Crystal  Symmetry  Case  Functional  Remark  Result
4H-SiC  -  Zr_C center, 4H crystal with 1E20 cm-3 defects of charge +2, Zr sitting off the k-type C lattice site, carrier-phonon scattering omitted  PBEsol (partly with r²SCAN force constants) + T-matrix and Boltzmann transport  the same calculation in r2SCAN missed its lab check on dopants that give free carriers; the defect's scattering is probably a little low; from a small supercell, whose images affect the defect strongly  lattice thermal conductivity at 300 K (perpendicular to c) 110 W/(m K); lattice thermal conductivity at 300 K (along c) 108 W/(m K)
BN  F-43m  Mg on B's site, charge +1, 2 unpaired electrons, no free-carrier scattering  r²SCAN + T-matrix and Boltzmann transport  this method missed its lab check on dopants that give free carriers; the defect's scattering is probably a little low; leaves out scattering by the defect's spin or reorientation; rough, as its spin state depends on the k-points; sensitive to a small gap between the defect's levels  lattice thermal conductivity at 300 K (1e17 defects/cm³) 811 W/(m K); lattice thermal conductivity at 300 K (1e18 defects/cm³) 786 W/(m K); lattice thermal conductivity at 300 K (1e19 defects/cm³) 652 W/(m K); lattice thermal conductivity at 300 K (1e20 defects/cm³) 358 W/(m K); lattice thermal conductivity at 300 K (1e21 defects/cm³) 127 W/(m K)
hexagonal GaN  -  Ca_Ga center, q = -1, defect density 1×10²⁰ cm⁻³, without phonon-carrier scattering  HSE06 (partly with r²SCAN force constants) + T-matrix and Boltzmann transport  the same calculation in r2SCAN missed its lab check on dopants that give free carriers; the defect's scattering is probably a little low  lattice thermal conductivity at 300 K (perpendicular to c) 140 W/(m K); lattice thermal conductivity at 300 K (along c) 129 W/(m K)
C  Fd-3m  W on C's site, charge +1, 1 unpaired electron, no free-carrier scattering  HSE06 (partly with r²SCAN force constants) + T-matrix and Boltzmann transport  the same calculation in r2SCAN missed its lab check on dopants that give free carriers; leaves out scattering by the defect's spin or reorientation; rough, as it's largely extrapolated to long waves; rough, as its electronic state depends on the k-points; the force constants are rough  lattice thermal conductivity at 300 K (1e21 defects/cm³) 65.5 W/(m K)
cubic InP  F-43m  vacancy on In's site, q = -3, defect density 1×10²⁰ cm⁻³, without phonon-carrier scattering  PBEsol (partly with r²SCAN force constants) + T-matrix and Boltzmann transport  the same calculation in r2SCAN missed its lab check on dopants that give free carriers; the defect's scattering is probably a little low; the change in the bonds probably reaches beyond the atoms calculated; from a small supercell, whose images affect the defect strongly; a lower structure may have been missed; this charge state may not be the stable one  lattice thermal conductivity at 300 K (free paths limited by boundaries to 20 nm) 2.51 W/(m K); lattice thermal conductivity at 300 K (free paths limited by boundaries to 100 nm) 4.16 W/(m K); lattice thermal conductivity at 300 K (free paths limited by boundaries to 1000 nm) 6.71 W/(m K)
beta-Ga2O3  -  vacancy on O's site, 1×10²⁰ cm⁻³ of +2 charged defects on 4-coordinated O sites, excluding scattering by free electrons and holes, mean over crystal directions  HSE06 (partly with r²SCAN force constants) + T-matrix and Boltzmann transport  the same calculation in r2SCAN missed its lab check on dopants that give free carriers; the defect's scattering is probably a little low; a lower structure may have been missed; this charge state may not be the stable one  lattice thermal conductivity at 300 K (free paths limited by boundaries to 20 nm) 4.88 W/(m K); lattice thermal conductivity at 300 K (free paths limited by boundaries to 100 nm) 7.47 W/(m K); lattice thermal conductivity at 300 K (free paths limited by boundaries to 1000 nm) 11.1 W/(m K)
zinc-blende BP  F-43m  Sn on P's site, charge -1, no free-carrier scattering, 1e20 defects/cm³  r²SCAN + T-matrix and Boltzmann transport  this method missed its lab check on dopants that give free carriers  lattice thermal conductivity at 300 K (with only the defect's mass change) 150 W/(m K); lattice thermal conductivity at 300 K (with only the defect's force-constant change) 362 W/(m K)
zinc-blende GaSb  F-43m  Ge on Sb's site, charge -1, no free-carrier scattering, 1e20 defects/cm³  r²SCAN + T-matrix and Boltzmann transport  this method missed its lab check on dopants that give free carriers  lattice thermal conductivity at 300 K (with only the defect's mass change) 32.6 W/(m K)
GaInZnO4  R3m  Si_Zn center, ordered approximant, 1e20 defects/cc, each with charge +2, excl. free-carrier scattering, directional avg.  HSE06 (partly with r²SCAN force constants) + T-matrix and Boltzmann transport  the same calculation in r2SCAN missed its lab check on dopants that give free carriers; the defect's scattering is probably a little low; the real, disordered material conducts heat much less well  lattice thermal conductivity at 300 K (free paths limited by boundaries to 20 nm) 4.73 W/(m K); lattice thermal conductivity at 300 K (free paths limited by boundaries to 100 nm) 7.50 W/(m K); lattice thermal conductivity at 300 K (free paths limited by boundaries to 1000 nm) 11.8 W/(m K)
wurtzite BeO  P63mc  N_O center, charge state 0, 1 unpaired electron, defect density 1e20 cm⁻³, isotropic average  r²SCAN + T-matrix and Boltzmann transport  this method missed its lab check; leaves out scattering by the defect's spin or reorientation  lattice thermal conductivity at 300 K (with only the defect's mass change) 349 W/(m K); lattice thermal conductivity at 300 K (with only the defect's force-constant change) 203 W/(m K)
rocksalt MgO  -  K_Mg center, charge state -1, free-carrier scattering neglected  PBEsol (partly with r²SCAN force constants) + T-matrix and Boltzmann transport  the same calculation in r2SCAN missed its lab check on dopants that give free carriers; the defect's scattering is probably a little low  lattice thermal conductivity at 300 K (1e17 defects/cm³) 54.2 W/(m K); lattice thermal conductivity at 300 K (1e18 defects/cm³) 54.0 W/(m K); lattice thermal conductivity at 300 K (1e19 defects/cm³) 52.4 W/(m K); lattice thermal conductivity at 300 K (1e20 defects/cm³) 43.0 W/(m K); lattice thermal conductivity at 300 K (1e21 defects/cm³) 24.0 W/(m K)
monoclinic HfO2  P21/c  Ca on Hf's site, charge -2, no free-carrier scattering, 1e20 defects/cm³, averaged over directions  PBEsol (partly with r²SCAN force constants) + T-matrix and Boltzmann transport  the same calculation in r2SCAN missed its lab check on dopants that give free carriers; the host's anharmonic force constants fit less well than usual  lattice thermal conductivity at 300 K (with only the defect's mass change) 12.4 W/(m K)
zincblende GeSi  F-43m  Nb_Ge center, ordered structure, charge state +1, off-center Nb, free-carrier scattering neglected, defect concentration 1 × 10²⁰ cm⁻³  PBEsol (partly with r²SCAN force constants) + T-matrix and Boltzmann transport  the same calculation in r2SCAN missed its lab check on dopants that give free carriers; from a small supercell, whose images affect the defect strongly; the real, disordered material conducts heat much less well  lattice thermal conductivity at 300 K (with only the defect's mass change) 97.8 W/(m K); lattice thermal conductivity at 300 K (with only the defect's force-constant change) 43.0 W/(m K)
wurtzite AlN  P63mc  Pd_Al center, defect conc. 1E20/cm³, zero charge, 3 unpaired e⁻  HSE06 (partly with r²SCAN force constants) + T-matrix and Boltzmann transport  the same calculation in r2SCAN missed its lab check; leaves out scattering by the defect's spin or reorientation  lattice thermal conductivity at 300 K (perpendicular to c) 133 W/(m K); lattice thermal conductivity at 300 K (along c) 136 W/(m K)
diamond cubic Si  -  Rh_Si center, q = +1, defect density 1×10²⁰ cm⁻³, without phonon-carrier scattering  PBEsol (partly with r²SCAN force constants) + T-matrix and Boltzmann transport  the same calculation in r2SCAN missed its lab check on dopants that give free carriers; from a small supercell, whose images affect the defect strongly  lattice thermal conductivity at 300 K (free paths limited by boundaries to 20 nm) 11.7 W/(m K); lattice thermal conductivity at 300 K (free paths limited by boundaries to 100 nm) 21.6 W/(m K); lattice thermal conductivity at 300 K (free paths limited by boundaries to 1000 nm) 33.5 W/(m K)
β-Si3N4  -  vacancy on N's site, N 2c site on the threefold axis, +1 charge state, free-carrier scattering neglected, defect concentration 1 × 10²⁰ cm⁻³  PBEsol (partly with r²SCAN force constants) + T-matrix and Boltzmann transport  the same calculation in r2SCAN missed its lab check on dopants that give free carriers; the defect's scattering is probably a little low; this method makes the pure crystal's conductivity far too high; a lower structure may have been missed; this charge state may not be the stable one  lattice thermal conductivity at 300 K (perpendicular to c) 63.3 W/(m K); lattice thermal conductivity at 300 K (along c) 138 W/(m K)